## GeTe (space group Pnma), (001) surface, ending in Ge over 2 Te, from the bulk band edges
r2SCAN+rVV10 results
electron affinity: 4.11 eV
experiment: GeTe (R3m): electron affinity = 4.2 eV (2e+20 carriers per cm³, from Al-Al2O3-GeTe junction, tunnelling)

## glaserite-type K3YV2O8, (0001) surface plane, terminated by a half-occupied layer of K over O, from the bulk band edges
r²SCAN results
electron affinity: 2.58 eV

## Ba2ZnSi2O7 (space group C2/c), (001) surface, ending in half a plane of ZnO over O, from the bulk band edges
r²SCAN results
electron affinity: 2.17 eV

## BaSb2F8 (space group C2/m), (100) surface plane, terminated by F over Sb, from the bulk band edges
r2SCAN+rVV10 results
electron affinity: 2.88 eV

## chalcopyrite ZnGeSb2, (101) surface plane, terminated by a half-occupied layer of Sb over Zn, Sb and Ge, from the bulk band edges
r2SCAN+rVV10 results
electron affinity: 3.99 eV

## Y3ZrO6 (space group R-3), (21-31) surface, ending in O over 2 O, from the bulk band edges
r²SCAN results
electron affinity: 2.53 eV

## SnSO4 (space group Pnma), (101) surface plane, terminated by a half-occupied layer of Sn over 2 O, from the bulk band edges
r2SCAN+rVV10 results
electron affinity: 2.21 eV

## Sr4BiPO (space group I4mm), (110) surface plane, terminated by a half-occupied layer of Sr over Sr2BiPO, from the bulk band edges
HSE results
electron affinity: 0.86 eV